[r2SCAN molecular dynamics] hydroxylated monoclinic HfO2(-111), with 2.3 terminal OH, 2.3 bridging OH and 2.3 H2O per nm², one impact of a neutral 25 eV Ar atom, incident along the normal, on a line that passes 1.16 Å from H 0.2 Å above the top and 1.18 Å from O 0.3 Å below the top, slab at 0 K (remark: not checked against measurements; a longer run might end differently; one trajectory, not a mean): number of unhealed bond breaks in the slab = 0.00